Calculated properties

compound, symmetry, theory, net magnetic moment μ [μB/atom]
Li2CaZrF8, P-1, HSE06, 0.00